Q: What does DFT-r2SCAN give for B2 Co1 Fe4 P1 (I4/mcm)?
A: The unscreened plasma energy of free electrons is 3.70 eV, the least unscreened plasma energy over polarisations is 3.40 eV, the sunlight absorbed by an opaque piece is 42 %, the daylight through a 10 nm film is 25 % and the mean interband ε2 from 800 to 2500 nm is 39.

Q: What does r2SCAN+rVV10 give for S4 Sr3 Y1 (Cmmm)?
A: The unscreened plasma energy of free electrons is 3.39 eV, the least unscreened plasma energy over polarisations is 3.20 eV, the lowest plasmon is 1.61 eV, the width of clear window above plasmon is 2.32 eV, the sunlight absorbed by an opaque piece is 67 % and the daylight through a 10 nm film is 95 %.

Task: estimate the DFT-r2SCAN result for Sr2Pt3InSi4 (P-4m2).
Answer: unscreened plasma energy of free electrons 4.95 eV, least unscreened plasma energy over polarisations 3.72 eV, lowest plasmon 15.31 eV, plasmonic quality −ε1/ε2 at 633 nm 0.44, sunlight absorbed by an opaque piece 42 % and daylight through a 10 nm film 40 %

Q: What does DFT-r2SCAN give for Cu1 S2 Zn1 (P-4m2)?
A: The unscreened plasma energy of free electrons is 3.66 eV, the least unscreened plasma energy over polarisations is 2.98 eV, the lowest plasmon is 2.02 eV, the width of clear window above plasmon is 0.03 eV, the plasmonic quality −ε1/ε2 at 633 nm is 0.09 and the sunlight absorbed by an opaque piece is 51 %.

Task: estimate the DFT-r2SCAN result for Al1 Ga5 Ti6 (C2/m).
Answer: unscreened plasma energy of free electrons 4.55 eV, least unscreened plasma energy over polarisations 4.00 eV, lowest plasmon 15.95 eV, sunlight absorbed by an opaque piece 46 %, daylight through a 10 nm film 27 % and width of hyperbolic range 0.00 eV

Q: What does r2SCAN+rVV10 give for As1 Pd1 Te4 (P2/m)?
A: The unscreened plasma energy of free electrons is 3.45 eV, the least unscreened plasma energy over polarisations is 3.18 eV, the lowest plasmon is 17.86 eV, the plasmonic quality −ε1/ε2 at 633 nm is 0.05, the sunlight absorbed by an opaque piece is 41 % and the daylight through a 10 nm film is 20 %.

Task: estimate the DFT-r2SCAN result for Ir1 Rh1 Ti1 (P63/mmc).
Answer: unscreened plasma energy of free electrons 4.23 eV, least unscreened plasma energy over polarisations 3.57 eV, lowest plasmon 10.44 eV, sunlight absorbed by an opaque piece 41 %, daylight through a 10 nm film 10 % and width of hyperbolic range 0.05 eV

Q: What does DFT-r2SCAN give for La1 Mg2 Ni1 (Cmcm)?
A: The unscreened plasma energy of free electrons is 3.20 eV, the least unscreened plasma energy over polarisations is 2.27 eV, the lowest plasmon is 11.53 eV, the plasmonic quality −ε1/ε2 at 633 nm is 0.23, the sunlight absorbed by an opaque piece is 38 % and the daylight through a 10 nm film is 21 %.

Task: estimate the DFT-r2SCAN result for TiGa2 (Cmmm).
Answer: unscreened plasma energy of free electrons 3.84 eV, least unscreened plasma energy over polarisations 3.20 eV, lowest plasmon 15.74 eV, sunlight absorbed by an opaque piece 44 %, daylight through a 10 nm film 19 % and width of hyperbolic range 0.00 eV

Q: What does DFT-r2SCAN give for Al1 Ni2 Zn1 (P4/mmm)?
A: The unscreened plasma energy of free electrons is 6.34 eV, the lowest plasmon is 16.63 eV, the plasmonic quality −ε1/ε2 at 633 nm is 0.47, the sunlight absorbed by an opaque piece is 36 %, the daylight through a 10 nm film is 40 % and the width of hyperbolic range is 0.00 eV.

Q: What does DFT-r2SCAN give for Au9 Ba1 Ca2 (R-3m)?
A: The unscreened plasma energy of free electrons is 3.95 eV, the least unscreened plasma energy over polarisations is 3.74 eV, the plasmonic quality −ε1/ε2 at 633 nm is 1.3, the sunlight absorbed by an opaque piece is 32 %, the daylight through a 10 nm film is 45 % and the width of hyperbolic range is 0.00 eV.

Task: estimate the DFT-r2SCAN result for Zr2RhAl3 (P63/mmc).
Answer: unscreened plasma energy of free electrons 3.03 eV, least unscreened plasma energy over polarisations 2.50 eV, lowest plasmon 17.54 eV, sunlight absorbed by an opaque piece 45 %, daylight through a 10 nm film 25 % and width of hyperbolic range 0.00 eV

Q: What does DFT-r2SCAN give for Ir1 La6 Zn5 (Cmmm)?
A: The unscreened plasma energy of free electrons is 3.21 eV, the least unscreened plasma energy over polarisations is 3.14 eV, the lowest plasmon is 11.78 eV, the plasmonic quality −ε1/ε2 at 633 nm is 0.14, the sunlight absorbed by an opaque piece is 38 % and the daylight through a 10 nm film is 21 %.

Q: What does r2SCAN+rVV10 give for KRuP (P4/nmm)?
A: The unscreened plasma energy of free electrons is 2.61 eV, the least unscreened plasma energy over polarisations is 1.76 eV, the lowest plasmon is 4.32 eV, the width of clear window above plasmon is 0.00 eV, the sunlight absorbed by an opaque piece is 66 % and the daylight through a 10 nm film is 43 %.

Task: estimate the r2SCAN+rVV10 result for P1 Se1 Sn4 Te2 (P2/m).
Answer: unscreened plasma energy of free electrons 4.11 eV, least unscreened plasma energy over polarisations 3.73 eV, lowest plasmon 15.47 eV, plasmonic quality −ε1/ε2 at 633 nm 0.27, sunlight absorbed by an opaque piece 34 % and daylight through a 10 nm film 10 %

Q: What does DFT-r2SCAN give for Al3 Ga4 La2 (Cmce)?
A: The unscreened plasma energy of free electrons is 3.53 eV, the least unscreened plasma energy over polarisations is 2.95 eV, the lowest plasmon is 13.62 eV, the plasmonic quality −ε1/ε2 at 633 nm is 0.23, the sunlight absorbed by an opaque piece is 34 % and the daylight through a 10 nm film is 14 %.

Q: What does DFT-r2SCAN give for Ni1 S3 Se4 Y8 (R-3m)?
A: The unscreened plasma energy of free electrons is 2.51 eV, the least unscreened plasma energy over polarisations is 2.46 eV, the lowest plasmon is 16.87 eV, the plasmonic quality −ε1/ε2 at 633 nm is 0.28, the sunlight absorbed by an opaque piece is 54 % and the daylight through a 10 nm film is 63 %.

Task: estimate the DFT-r2SCAN result for τ-Hf3Ni20B6.
Answer: unscreened plasma energy of free electrons 2.64 eV, plasmonic quality −ε1/ε2 at 633 nm 0.13, sunlight absorbed by an opaque piece 43 %, daylight through a 10 nm film 22 % and mean interband ε2 from 800 to 2500 nm 40

Task: estimate the DFT-r2SCAN result for Cu6 Ti1 Zn1 (C2/m).
Answer: unscreened plasma energy of free electrons 3.99 eV, least unscreened plasma energy over polarisations 2.87 eV, lowest plasmon 12.29 eV, sunlight absorbed by an opaque piece 38 %, daylight through a 10 nm film 14 % and width of hyperbolic range 0.00 eV

Q: What does DFT-r2SCAN give for In1 Nb6 Zn1 (Cmmm)?
A: The unscreened plasma energy of free electrons is 4.24 eV, the least unscreened plasma energy over polarisations is 3.73 eV, the lowest plasmon is 19.11 eV, the plasmonic quality −ε1/ε2 at 633 nm is 0.01, the sunlight absorbed by an opaque piece is 38 % and the daylight through a 10 nm film is 15 %.

Q: What does DFT-r2SCAN give for Ag2 Al1 Au1 (P4/nmm)?
A: The unscreened plasma energy of free electrons is 7.33 eV, the least unscreened plasma energy over polarisations is 6.87 eV, the plasmonic quality −ε1/ε2 at 633 nm is 0.88, the sunlight absorbed by an opaque piece is 23 %, the daylight through a 10 nm film is 23 % and the width of hyperbolic range is 0.00 eV.

Q: What does DFT-r2SCAN give for La2 Pd5 Sn2 (P4/mmm)?
A: The unscreened plasma energy of free electrons is 4.10 eV, the lowest plasmon is 11.41 eV, the plasmonic quality −ε1/ε2 at 633 nm is 0.15, the sunlight absorbed by an opaque piece is 45 %, the daylight through a 10 nm film is 32 % and the width of hyperbolic range is 0.00 eV.

Q: What does DFT-r2SCAN give for As3 C1 Sc8 Se4 (R-3m)?
A: The unscreened plasma energy of free electrons is 3.70 eV, the least unscreened plasma energy over polarisations is 3.37 eV, the lowest plasmon is 18.10 eV, the sunlight absorbed by an opaque piece is 63 %, the daylight through a 10 nm film is 43 % and the width of hyperbolic range is 0.00 eV.

Q: What does DFT-r2SCAN give for Al5 La2 Ni4 (Fmmm)?
A: The unscreened plasma energy of free electrons is 3.43 eV, the least unscreened plasma energy over polarisations is 3.10 eV, the lowest plasmon is 14.25 eV, the sunlight absorbed by an opaque piece is 44 %, the daylight through a 10 nm film is 25 % and the width of hyperbolic range is 0.00 eV.